Calculated properties

compound & symmetry & functional & result \\
\hline
RbF·H2O & Cm & HSE06 & calculated minimum direct band gap 7.51 eV \\
Al$_4$Nb$_3$O$_{14}$ & P$\bar{1}$ & HSE06 & calculated band gap 4.02 eV \\
Ba$_3$Ge$_4$S & Pnma & HSEsol & calculated minimum direct band gap 1.10 eV; calculated E$_g$ (with SOC) 1.01 eV; D$_{calc}$ 5.16 g cm⁻³; energy above the convex hull of competing phases 6 meV/atom \\
Au$_3$Ti$_8$N$_6$ & R$\bar{3}$m & r²SCAN & D$_{calc}$ 8.78 g cm⁻³; crystal binding energy relative to isolated atoms 5.99 eV/atom; DOS at the Fermi level 0.46 per eV per atom \\